{"compound": "rhombohedral GdOF", "method": "r2SCAN meta-GGA", "phonon free energy at 50 K [meV/atom]": 51, "phonon free energy at 100 K [meV/atom]": 49, "phonon free energy at 200 K [meV/atom]": 38, "phonon free energy at 298 K [meV/atom]": 18, "phonon free energy at 600 K [meV/atom]": -83, "phonon free energy at 1000 K [meV/atom]": -275}